Calculated properties

hydrogen interstitial (H_i) in low-density amorphous InGaZnO4, density 5.53 g/cc, in charge state +1, bonded as H–O(Ga)(In)2 with O–Ga 2.12 Å and O–In 2.23, 2.27 Å, next O 2.44 Å from H | r2SCAN (remark: a learned potential made the glass; this method's wavenumbers just missed their lab check) | harmonic wavenumber of the O–H stretching mode: 3779 cm⁻¹ | O–H bond distance: 0.964 Å | Bader charge of H: 0.59 e